| Compound | Space group | System | Method | Remark | Result |
|---|---|---|---|---|---|
| ordered InTe₀.₅S₀.₅ | No. 31 | (1 0 0) facet, d_slab = 8.4 Å | revTPSS | - | electron affinity 4.33 eV |
| α-MoSi2 | I4/mmm | (100) surface, 6.4 Å film | PBEsol | - | density of states within about 0.2 eV of the Fermi level 0.696 states/eV per atom |
| ordered CrAs₀.₅Sb₀.₅ | No. 31 | (1 0 0) facet, d_slab = 5.5 Å | LDA | - | density of states within about 0.2 eV of the Fermi level 0.579 states/eV per atom; spin polarisation near the Fermi level 53.91 %; largest spin moment on one atom 3.625 μB |
| ordered Cd₀.₅Zn₀.₅Se | No. 156 | arsenic substitutional on selenium (As_Se) (next to 3 Cd and 1 Zn), 1/18 substitution | PBEsol | doubtful | net spin moment of the cell 0.499 μB; largest spin moment on one atom 0.103 μB |
| BCsNa₂O₃ | No. 59 | - | PBE+D3(BJ) | - | calculated smallest direct gap 3.357 eV |
| ordered LiGeTa₀.₂₅Nb₀.₇₅O₅ | No. 6 | - | PBE | - | mean distance from Nb to its 5 nearest neighbours 1.960 Å; mean distance from Ta to its 5 nearest neighbours 1.966 Å |
| As₂In₃P | No. 20 | (1 1 0) facet, d_slab = 11.4 Å | HSEsol | - | ionization potential 5.35 eV |
| ordered W₀.₅Mo₀.₅Se₀.₂₅Te₁.₇₅ | No. 6 | neutral vacant molybdenum site (Vac_Mo) (next to 6 Te and 2 W), 24-atom supercell | rev-vdW-DF2 | - | density of states within about 0.4 eV of the Fermi level 0.448 states/eV per atom |
| CaPbHf2O6 | Pmm2 | - | SevenNet-0+D3(BJ) (machine-learned potential) | - | volume 14.0 Å³/atom |
| O₆Ta₂Zn | No. 5 | (0 0 1) facet, d_slab = 11.7 Å | PBE | - | ionization potential 6.00 eV |
| GeO₄Zr | No. 65 | (1 0 0) facet, d_slab = 9.8 Å | r2SCAN | - | surface energy 1.14 J/m2 |
| Al3NPSb | Cm | (010) surface, 7.3 Å film | r2SCAN | - | calculated smallest direct gap 1.427 eV |